First-principles data

According to r2SCAN ΔSCF on r2SCAN+rVV10 geometries, a surface Hf atom (bonded to 3 O and 4 F, and to F of the adsorbate; 2.2 Å below the adsorbate-free surface's top heavy atom) beside intact adsorbed CHF3 on fluorinated ($\bar{1}$11) surface of monoclinic HfO$_2$ with 18.3 F atoms per nm² (0.76 nm⁻² coverage) (remark: its lab check passed, but had no case like this; the surface is metastable, as it has a lower form; its calibration, in a metal, may not carry over; less sure for a transition metal in a compound) has an E$_B$(Hf 4f7/2) (adsorbate-free surface E$_{vac}$ = 0, calibrated to one experimental line) of 24.91 eV.